First-principles data

crystal & symmetry & method & result & experiment \\
\hline
CeMgPt & P-62m, No. 189 & DFT (r2SCAN) & sizes of spin moments (with spin-orbit coupling, Ce) 0.97 μB; net spin moment (with spin-orbit coupling) 1.17 μB per formula unit & - \\
Ag3CuS2 & I41/a, No. 88 & hybrid DFT (HSE06) & theoretical least direct gap 1.96 eV; theoretical band gap with spin-orbit coupling 1.94 eV & Ag3CuS2 (jalpaite, I41/amd): band gap = 1.05 eV (298 K, direct) \\
Sc6PTe3S2 & C2/m, No. 12 & DFT (r2SCAN) & mean Bader charge (Sc) 1.58 e; mean Bader charge (P) -2.16 e; mean Bader charge (Te) -1.31 e; mean Bader charge (S) -1.70 e & - \\
Li4AgAl & Immm, No. 71 & DFT (r2SCAN) & field gradient Vzz (Li) 0.08 ×10²¹ V/m²; field gradient's asymmetry (Li) 0.33; quadrupole coupling size (Li) 0.076 MHz; highest NQR line (Li) 0.039 MHz; field gradient Vzz (Ag) -7.71 ×10²¹ V/m²; field gradient's asymmetry (Ag) 0.05 & - \\